Simulation summary

Task: estimate the r²SCAN result for Sc₃Ru₃SiP₂ (P6̄2m, hexagonal).
Answer: ρλ along the worst axis 126 ×10⁻¹⁶ Ω m²

Task: estimate the r²SCAN result for RuRh₅ (Cmmm, orthorhombic).
Answer: ρλ along the worst axis 6.52 ×10⁻¹⁶ Ω m²

Q: What does r²SCAN give for Y₆MgPd₂ (Immm, orthorhombic)?
A: The ρλ along the worst axis is 48.5 ×10⁻¹⁶ Ω m² and the current spin polarisation P is -6 %.

Task: estimate the r²SCAN result for Rh₂AuAl₃ (P4/mmm, tetragonal).
Answer: ρλ along the worst axis 14.3 ×10⁻¹⁶ Ω m²